Computed values

the yttrium germanide Y₄Ge₃ (space group I4̄3d) was studied in r²SCAN+rVV10, where its formation energy equals -1.03 eV per atom.

Cu₂MgSiTeSe₃ (space group Pmn2₁) was studied in HSE06, where its formation energy equals -0.60 eV per atom.

Within r2SCAN, the titanium gallium carbide Ti₃GaC (space group Pm3̄m) is found to have a formation energy of -0.70 eV per atom.

intermetallic ScZr (space group P6̄m2) was studied in r2SCAN, where its formation energy equals 0.03 eV per atom.

Within r²SCANh, Zn8Al15CrO32 (space group R-3m) is found to have a formation energy of -2.90 eV per atom.

Within PBEsol, inverse Heusler Fe2CoSi (space group F-43m) is found to have a formation energy of -0.40 eV per atom.

Within r2SCAN, intermetallic Sc₂Ni (space group Fd3̄m) is found to have a formation energy of -0.32 eV per atom.

YPd5Te (space group P4/mmm) was studied in r2SCAN, where its formation energy equals -0.64 eV per atom.

Within HSE06, GaOF (space group Cmmm) is found to have a formation energy of -2.26 eV per atom.

intermetallic Hg₁₃Cd₂ (space group R3̄m) was studied in r2SCAN, where its formation energy equals 0.04 eV per atom.

Within r2SCAN, intermetallic Hf₁₅Sn (space group P6̄m2) (spin polarization neglected) is found to have a formation energy of -0.05 eV per atom.

Within r²SCAN+rVV10, N₂O₄ (space group P2₁/c) is found to have a formation energy of -0.23 eV per atom.